r²SCAN predicts that a (1 1 1)-oriented surface of Pb16CrZr15O48 (#1) has a surface energy per unit area of 1.15 J m⁻².